Simulation summary

[PBEsol on HSE06 geometries] quartz (SiO2) [No. 154], point defect Fe_i, charge +1, spin 3/2, about C2 symmetry, nucleus: O with 2 Si at 1.61 to 1.63 Å, 2.95 Å from the atom with the most spin, mean of 2 alike: isotropic ¹⁷O hyperfine coupling a = 1.45 MHz, axial ¹⁷O hyperfine coupling b (A∥ = a + 2b) = -0.46 MHz, quadrupole coupling eQVzz/h of ¹⁷O = -5.13 MHz, net spin on the atom (in its Voronoi cell) = 0.001 electrons
[DD-PBE0 on HSE06 geometries] monoclinic HfO2, point defect Fe_Hf, charge +1, spin 5/2, about C1 symmetry, nucleus: O with 1 Fe at 2.21 Å and 2 Hf at 2.21 to 2.25 Å, 2.21 Å from the atom with the most spin: isotropic ¹⁷O hyperfine coupling a = -18.1 MHz, axial ¹⁷O hyperfine coupling b (A∥ = a + 2b) = -24.0 MHz, quadrupole coupling eQVzz/h of ¹⁷O = -14.3 MHz, net spin on the atom (in its Voronoi cell) = 0.932 electrons